La2Pd4GaSb3 (space group P-4m2, No. 115)
functional: r²SCAN
G-modulus: 27.2 GPa
modulus of elasticity in tension: 74.9 GPa
universal anisotropy: 0.31

RaPbSi2O6 (space group Cmcm, No. 63), at a temperature of 300 K
functional: r²SCAN
phonon frequency below which 50% of the heat is carried for a grain size of 100 nm: 83 1/cm

La8IrPt2C (space group P2/m, No. 10), 193Ir Mössbauer parameters
functional: r²SCAN
quadrupole splitting (QS) at the Ir site: 1.16 mm/s
principal component of the electric field gradient at the iridium site: 6.69 ×10²¹ V/m²
asymmetry parameter of the electric field gradient at Ir: 0.88

Ce2Co15Al2 (space group R-3m, No. 166)
functional: r²SCAN + SOC
MAE/V: 0.86 MJ/m³
MCA energy: 0.078 meV per magnetic atom
magnetic anisotropy field HK: 2.1 T
dimensionless magnetic hardness (κ): 1.01
theoretical limit of the magnetic energy product (BH)_max: 210 kJ/m³

MnNi2 (space group C2/m)
functional: r²SCAN + SOC
local orbital moment on Mn with [1 0 −0.16] as the spin quantisation axis: 0.014 Bohr magnetons
Mn orbital magnetic moment (spin quantization axis along b): 0.014 Bohr magnetons

chalcopyrite AgInTe2(001) deposited on cubic InSb(100), lattice match 2
functional: r²SCAN+rVV10 with HSE06 band edges
remark: not checked against measurements
VBO (AgInTe2 − InSb): -0.17 eV

HfW2O8 (space group P213), W on Hf's site
functional: r²SCAN with HSE06 band edges
double donor level (2+/+) above Ev: 3.02 eV
double donor level (2+/+) below Ec: 2.42 eV
donor level (+/0) above Ev: 3.65 eV
donor level (+/0) below Ec: 1.79 eV
acceptor level (0/-) above Ev: 4.29 eV
acceptor level (0/-) below Ec: 1.15 eV

FeTa2S6 (space group Cm), holes
functional: HSE06 + SOC
Seebeck coefficient S at room temperature and doping concentration 1e+18 cm⁻³: 637 μV K⁻¹
Seebeck coefficient S at room temperature and doping concentration 1e+19 cm⁻³: 439 μV K⁻¹
Seebeck coefficient S at room temperature and doping concentration 1e+20 cm⁻³: 242 μV K⁻¹
Seebeck coefficient S at room temperature and doping concentration 1e+21 cm⁻³: 66 μV K⁻¹

FeRh4Ir4 (space group I4/mmm, No. 139)
functional: r²SCAN
principal component of the electric field gradient at the iron site: -0.06 ×10²¹ V/m²
asymmetry parameter of the electric field gradient at Rh: 0.62
principal component of the electric field gradient at the iridium site: -4.50 ×10²¹ V/m²
asymmetry parameter of the electric field gradient at Ir: 0.29

Cr2TaO6 (space group P-31m, No. 162)
functional: HSE
max. abs. magnetic moment per Cr atom (within atomic spheres): 2.50 Bohr magnetons

tetragonal CaO2(001) deposited on cubic PbS(100)
functional: r²SCAN+rVV10 with HSE06 band edges
remark: this method missed its lab check
CBO (CaO2 − PbS): 2.39 eV

RbHfF5 (space group Cmce, No. 64), Nb(Hf) defect, at the chemical potential limit most favorable to the defect
functional: r²SCAN with HSE06 band edges
energy of defect formation with the Fermi level at the gap centre: -0.57 eV

Pbca ZnSb(100) on P-4m2 Ga2AsP(001) [zincblende (100)]
functional: r²SCAN+rVV10 with HSE06 band edges
VBO (ZnSb − Ga2AsP): 0.76 eV
CBO (ZnSb − Ga2AsP): -0.43 eV

Fe5NiPt2 (space group Pbam)
functional: r²SCAN + SOC
mL(Ni) with spins along the a direction: 0.035 Bohr magnetons
mL(Pt) with spins along the a direction: 0.092 Bohr magnetons
Ni orbital magnetic moment (spin quantization axis along b): 0.035 Bohr magnetons
Pt orbital magnetic moment (spin quantization axis along b): 0.094 Bohr magnetons

berlinite (AlPO4) (space group P3_121, No. 152), at a temperature of 600 K
functional: r²SCAN
phonon thermal conductivity: 3.1 W/m-K
isotopically pure κph: 3.1 W/m-K
κL at 100 nm grain size: 2.7 W/m-K
thermal diffusivity due to phonons: 1.1 mm²/s
Cv-weighted anharmonic phonon linewidth as % of frequency: 3.1

Sc2MnRu5B2 (space group P4/mbm, No. 127)
functional: r²SCAN + SOC
MAE/V: -0.15 MJ/m³
MCA energy: -0.12 meV per magnetic atom

Ti2CrRh5 (space group Pbam, No. 55)
functional: r²SCAN + SOC
MAE/V: 0.098 MJ/m³
MCA energy: 0.069 meV per magnetic atom
magnetic anisotropy field HK: 0.86 T

Sc2RuAuC (space group P4/mmm, No. 123)
functional: r²SCAN
principal component of the electric field gradient at the gold site: 0.99 ×10²¹ V/m²
asymmetry parameter of the electric field gradient at Au: 0.00
magnitude of e²qQ/h at the Au site: 13.1 MHz
highest-frequency Au NQR line: 6.54 MHz

VPd4Au (space group Pmmm, No. 47)
functional: r²SCAN
asymmetry parameter of the electric field gradient at V: 0.03
principal component of the electric field gradient at the gold site: -2.07 ×10²¹ V/m²
asymmetry parameter of the electric field gradient at Au: 0.62

GdNHBr (space group P6_3mc, No. 186)
functional: r²SCAN+rVV10
root mean square atomic displacement (Br, ∥ c, 298 K): 0.098 Å
Br RMS displacement ⊥ c at 298 K: 0.108 Å

HgIn2I8 (space group C2/m)
functional: r²SCAN+rVV10
principal component of the electric field gradient at the mercury site: 11.2 ×10²¹ V/m²
asymmetry parameter of the electric field gradient at Hg: 0.00
magnitude of e²qQ/h at the Hg site: 105 MHz
highest-frequency Hg NQR line: 52.4 MHz

CoIr (space group C2/m, No. 12)
functional: r²SCAN
asymmetry parameter of the electric field gradient at Co: 0.21
principal component of the electric field gradient at the iridium site: -6.52 ×10²¹ V/m²
asymmetry parameter of the electric field gradient at Ir: 0.54

Cu2ZrSeS2 (space group C2/m, No. 12)
functional: r²SCAN + SOC
remark: The undoped crystal's own electrons and holes change the coefficient by 10 μV/K or more up to 10¹⁸ per cm³ at 600 K and up to 10¹⁹ at 900 K, and the second set's often at heavier doping and lower temperature too. Those values hang on the gap, and on giving electrons and holes the same relaxation time. r2SCAN usually makes a gap too narrow. HSE06 gives these bands a gap of 1.23 eV
intrinsic Seebeck coefficient along the direction of highest electrical conductivity at room temperature: 171 μV K⁻¹
intrinsic Seebeck coefficient along the direction of highest electrical conductivity at 600 K: -70 μV K⁻¹
undoped Seebeck coefficient along the second-best conducting direction at room temperature: -220 μV K⁻¹
undoped Seebeck coefficient along the second-best conducting direction at 900 K: 29 μV K⁻¹

cubic Ge(110) deposited on tetragonal Ga2AsP(112) [zincblende (110)], lattice match 2
functional: HSE
remark: not checked against measurements
CBO (Ge − Ga2AsP): -0.29 eV

AlN (space group R3m, No. 160)
functional: r²SCAN
remark: signs depend on the cell's orientation
SHG coefficient d33: 1.53 pm/V
SHG coefficient d31: 0.16 pm/V
SHG coefficient d22: 0.00 pm/V

Sr6Co(CN2)2N3 (space group P2_12_12, No. 18), at a temperature of 300 K
functional: r²SCAN
Cv-weighted anharmonic phonon linewidth as % of frequency: 3.0

Ba3SiO (space group Imma)
functional: HSE06 + SOC
undoped Seebeck coefficient α at room temperature (scattering rate ∝ DOS): -54 μV K⁻¹
undoped Seebeck coefficient α at 600 K (scattering rate ∝ DOS): 3 μV K⁻¹
undoped Seebeck coefficient α at 900 K (scattering rate ∝ DOS): -18 μV K⁻¹

ZnInGaO4 (space group R3m, No. 160), vanadium replacing Ga, at the chemical potential limit most favorable to the defect
functional: r²SCAN with HSE06 band edges
E_form at the VBM (q = +1): -2.06 eV
E_form at the VBM (q = 0): 0.66 eV

Rh2WO6 (space group P42/mnm)
functional: HSE06 + SOC
intrinsic charge-carrier density (ni, 600 K): 1.9e+15 cm⁻³

ordered Sr0.25Ca0.75Te (space group Cmmm, No. 65), Sr(i) defect, at the chemical potential limit most favorable to the defect
functional: r²SCAN+rVV10 with HSE06 band edges
remark: further charges may be stable
energy of defect formation with the Fermi level at the gap centre: 1.63 eV

ScIrO4 (space group P2_1/c, No. 14)
functional: r²SCAN
principal component of the electric field gradient at the iridium site: -17.3 ×10²¹ V/m²
asymmetry parameter of the electric field gradient at Ir: 0.92

IrAsS (space group Pmn21), 193Ir Mössbauer spectrum
functional: r²SCAN
quadrupole splitting (QS) at the Ir site: 1.01 mm/s
principal component of the electric field gradient at the iridium site: 6.48 ×10²¹ V/m²
asymmetry parameter of the electric field gradient at Ir: 0.31